Simulation summary

formula & space group & functional & remark & formation energy [eV/atom] \\
\hline
Ga2AlP2As & P-3m1 & TM & doubtful: it includes the strain energy of another functional's geometry & -0.14 \\